DFT results

formula  system  theory  remark  ΔE_el for the reaction [eV]  reaction Gibbs energy at 200 °C with all gaseous species at partial pressures of 1 bar [eV]  reaction Gibbs energy at 300 °C with all gaseous species at partial pressures of 1 bar [eV]  reaction Gibbs energy at 400 °C with all gaseous species at partial pressures of 1 bar [eV]
reaction IrCp(CO)2(g) + 15/7 AlH(CH3)2(g) → IrAl(s) + 8/7 AlCp(g) + 2 CO(g) + 25/7 CH4(g)  -  RPBE//rev-vdW-DF2  this method missed its lab check, putting depositions too far uphill  -2.74  -4.23  -4.57  -4.88
MoF5(g) + 13/4 SiH3N(CH3)2(g) → MoSi2(s) + 5/4 SiF4(g) + 13/4 HN(CH3)2(g) + 13/4 H2(g)  -  optB88-vdW//rev-vdW-DF2  this method missed its lab check, putting depositions too far uphill  -6.06  -7.43  -7.73  -8.04
net reaction MoF5 (gas) + 5/4 N2H4 (gas) ⟶ MoN (solid) + 3/4 N2 (gas) + 5 HF (gas)  -  optB88-vdW//rev-vdW-DF2  this method missed its lab check, putting depositions too far uphill  -0.54  -2.83  -3.25  -3.67
reaction 11 W(s) + W(C6H6)2(g) → 12 WC(s) + 6 H2(g)  -  RPBE//rev-vdW-DF2  this method missed its lab check, putting depositions too far uphill  -4.40  -8.21  -8.69  -9.18
reaction Ti(N(CH3)2)3Cp(g) + 5/2 SiH2Cl2(g) → TiSi2(s) + CpH(g) + 3 CH3NCH2(g) + 1/2 SiCl2(g) + 3/2 H2(g) + 4 HCl(g)  -  RPBE//rev-vdW-DF2  this method missed its lab check, putting depositions too far uphill  6.58  1.64  0.74  -0.17
the reaction Pt(CH3)2(CO)2(g) + 2 (CH3)2NNH2(g) → Pt(s) + 2 CH3NCH2(g) + 2 HCN(g) + 2 CO(g) + 5 H2(g)  -  r²SCAN+rVV10//rev-vdW-DF2  this method missed its lab check, putting depositions too far uphill  5.79  -0.67  -1.74  -2.81
reaction Cu(acac)2(g) + H2(g) → Cu(s) + Hacac(g) + CH3CCH(g) + CH2CO(g) + H2O(g)  Hacac: acetylacetone (enol), acac: acetylacetonate  optB88-vdW//rev-vdW-DF2  this method missed its lab check, putting depositions too far uphill  2.26  0.42  0.06  -0.30
reaction Ti(CH3)2Cp2(g) + 2 (CH3)3CNH2(g) → Ti(s) + 2 CpH(g) + 2 CH3C(CH3)NH(g) + 4 CH3(g)  -  rev-vdW-DF2  this method missed its lab check, putting depositions too far uphill  11.44  6.61  5.75  4.90